Calculated properties

We ran r²SCAN+rVV10 on the reaction SiH3(g) + H* → SiH4(g) (abstraction by a radical) at a surface Si atom at a step's edge on Si(001)-(2×1):H with non-rebonded SB steps (slab model with a 4.73 nm² lateral cell) and found that its TS distance between the Si and H atoms that become bonded is 2.02 Å, its R(Si-H) in the transition-state geometry, bond broken is 1.58 Å and its minimum possible magnitude of the imaginary frequency at the saddle point is 292 cm^-1.
When the reaction C3H9Si* + H2 → C3H10Si + H* at a full inhibitor layer of (diethylamino)trimethylsilane (bound by SiMe3(NEt2) + H* → SiC3H9* + C4H11N; 0.7 per nm²) on SiOCH, modeled as methylated amorphous SiO2 with 2.8 Si-CH3 and 1.4 OH per nm² (1.45 nm² of surface per supercell) is calculated with r²SCAN+rVV10 (remark: one patch of a glass that a learned potential made; the slab may have a lower form), the Si–H separation at the saddle point for the bond that forms is 1.74 Å, the H–O separation at the saddle point for the bond that forms is 1.30 Å, the transition-state distance of the cleaved H-H bond is 0.93 Å, the Si–O separation at the saddle point for the bond that breaks is 2.08 Å, the lower bound on the saddle-point imaginary frequency is 937 cm^-1 and the zero-point correction to the TS energy referenced to the separated reactants is 0.10 eV.